## Ge(111), with one Cl on each top Ge atom, after adsorbing 0.8 O per nm², removal of one surface atom as GeO(g), 1.25 nm² cell
HSE06//r²SCAN+rVV10 results
remark: not checked against measurements; a rebuilt layer, which a real surface needn't reach; an upper bound
ΔE_rem (minimum over sites found, any ligands supplied by the surface): 3.29 eV

## hexagonal 4H-SiC(112̄0), initially bare, with O adsorbed at 0.9 per nm², removal of one surface atom as SiO(g), 1.07 nm² cell
rev-vdW-DF2//r²SCAN+rVV10 results
remark: not checked against measurements; a rebuilt layer, which a real surface needn't reach; an upper bound; this coverage is unstable against its neighbours, or a lower structure was missed
ΔE_rem (minimum over sites found, any ligands supplied by the surface): 4.85 eV

## (101̄0) face of β-Si₃N₄ (4.5 NH₂ + 4.5 NH per nm²) after adsorption of 6.0 HCl per nm², removal of one surface atom as SiCl4(g), 1.32 nm² cell
r²SCAN+rVV10 results
remark: not checked against measurements; an upper bound
ΔE_rem (minimum over sites found, any ligands supplied by the surface): 3.21 eV

## diamond(100)-(2×1) whose dimer atoms each carry one H, with 3.0 HF adsorbed per nm², removal of one surface atom as CH2(g), 1.01 nm² cell
r²SCAN+rVV10 results
remark: not checked against measurements; a rebuilt layer, which a real surface needn't reach; an upper bound
ΔE_rem (minimum over sites found, any ligands supplied by the surface): 5.95 eV

## H-terminated Si₀.₅Ge₀.₅(100)-(2×1) (one H per dimer atom) after adsorption of 6.5 O atoms/nm², removal of one surface atom as SiH2(g), 1.23 nm² cell
rev-vdW-DF2//r²SCAN+rVV10 results
remark: not checked against measurements; a rebuilt layer, which a real surface needn't reach; an upper bound; one random arrangement of the alloy
ΔE_rem (minimum over sites found, any ligands supplied by the surface): 4.31 eV

## bare SrO-terminated tetragonal SrTiO₃(001) after adsorption of 2.5 HCl per nm², removal of one surface atom as SrCl2(g), 1.21 nm² cell
r²SCAN+rVV10 results
remark: not checked against measurements; an upper bound
ΔE_rem (minimum over sites found, any ligands supplied by the surface): 4.54 eV

## S/Nb(110) with 3.3 S atoms nm⁻² adsorbed on the originally clean surface, removal of one surface atom as Nb(g), 0.92 nm² cell
RPBE//r²SCAN+rVV10 results
remark: not checked against measurements; an upper bound
ΔE_rem (minimum over sites found, any ligands supplied by the surface): 7.58 eV

## initially bare Si(111), with adatoms and rest atoms (2×2), after adsorbing 15.6 Br per nm², removal of one surface atom as SiBr2(g), 1.53 nm² cell
HSE06//r²SCAN+rVV10 results
remark: not checked against measurements; a rebuilt layer, which a real surface needn't reach; an upper bound
ΔE_rem (minimum over sites found, any ligands supplied by the surface): 1.41 eV

## H adsorbed on clean GaAs(110), coverage 8.9 nm⁻², removal of one surface atom as GaH3(g), 1.35 nm² cell
rev-vdW-DF2//r²SCAN+rVV10 results
remark: not checked against measurements; an upper bound
ΔE_rem (minimum over sites found, any ligands supplied by the surface): 4.14 eV

## rearranged form of bare C54-TiSi₂(001), after adsorbing 0.6 F per nm², removal of one surface atom as Ti(g), 1.57 nm² cell
rev-vdW-DF2//r²SCAN+rVV10 results
remark: not checked against measurements; a rebuilt layer, which a real surface needn't reach; an upper bound
ΔE_rem (minimum over sites found, any ligands supplied by the surface): 7.19 eV

## initially bare NbN(100) after substitution of 2.6 N/nm² by O, removal of one surface atom as NbO2(g), 0.78 nm² cell
rev-vdW-DF2//r²SCAN+rVV10 results
remark: not checked against measurements; a rebuilt layer, which a real surface needn't reach; an upper bound
ΔE_rem (minimum over sites found, any ligands supplied by the surface): 7.53 eV

## α-quartz SiO₂(0001) with 9.7 geminal silanols per nm², following Cl-for-OH substitution at 6.3 per nm², removal of one surface atom as SiCl4(g), 1.44 nm² cell
HSE06//r²SCAN+rVV10 results
remark: not checked against measurements; a rebuilt layer, which a real surface needn't reach; an upper bound
ΔE_rem (minimum over sites found, any ligands supplied by the surface): 1.03 eV

## S/Rh(100) with 0.9 S atoms nm⁻² adsorbed on the originally clean surface, removal of one surface atom as Rh(g), 1.15 nm² cell
rev-vdW-DF2//r²SCAN+rVV10 results
remark: not checked against measurements; an upper bound
ΔE_rem (minimum over sites found, any ligands supplied by the surface): 7.03 eV

## NH₂/H-terminated GaN(101̄0) (NH₂ on every top Ga, H on every top N) with 4.1 HF nm⁻² adsorbed, removal of one surface atom as GaF3(g), 0.99 nm² cell
rev-vdW-DF2//r²SCAN+rVV10 results
remark: not checked against measurements; an upper bound
ΔE_rem (minimum over sites found, any ligands supplied by the surface): 5.03 eV

## initially bare Ru(10-10), after adsorbing 4.4 Br per nm², removal of one surface atom as Ru(g), 0.92 nm² cell
RPBE//r²SCAN+rVV10 results
remark: not checked against measurements; an upper bound; its electronic state is in doubt; r2SCAN+rVV10's magnetism here may be an artefact
ΔE_rem (minimum over sites found, any ligands supplied by the surface): 7.10 eV

## Cl/Co(0001) with 19.0 Cl atoms nm⁻² adsorbed on the originally clean surface, removal of one surface atom as CoCl3(g), 0.63 nm² cell
rev-vdW-DF2//r²SCAN+rVV10 results
remark: not checked against measurements; a lower structure may exist; a rebuilt layer, which a real surface needn't reach; an upper bound; its electronic state is in doubt
ΔE_rem (minimum over sites found, any ligands supplied by the surface): 2.23 eV

## surface formed by adsorbing HBr on bare Cu₂O(111) at an areal density of 4.8 nm⁻², removal of one surface atom as H2O(g), 1.24 nm² cell
HSE06//r²SCAN+rVV10 results
remark: not checked against measurements; a rebuilt layer, which a real surface needn't reach; an upper bound
ΔE_rem (minimum over sites found, any ligands supplied by the surface): 0.46 eV

## HF-covered fluorinated anatase TiO₂(001) (4.7 terminal F and 1.6 adsorbed HF per nm²), removal of one surface atom as H2O(g), 1.28 nm² cell
r²SCAN+rVV10 results
remark: not checked against measurements; a rebuilt layer, which a real surface needn't reach; an upper bound
ΔE_rem (minimum over sites found, any ligands supplied by the surface): 1.37 eV

## I adsorbed on clean ZrN(100), coverage 1.2 nm⁻², removal of one surface atom as ZrI(g), 0.84 nm² cell
rev-vdW-DF2//r²SCAN+rVV10 results
remark: not checked against measurements; an upper bound
ΔE_rem (minimum over sites found, any ligands supplied by the surface): 9.21 eV

## Cl adsorbed on clean In₀.₅Ga₀.₅As(110), coverage 8.2 nm⁻², removal of one surface atom as GaCl3(g), 1.46 nm² cell
RPBE//r²SCAN+rVV10 results
remark: not checked against measurements; a rebuilt layer, which a real surface needn't reach; an upper bound; the alloy is an ordered stand-in
ΔE_rem (minimum over sites found, any ligands supplied by the surface): 0.29 eV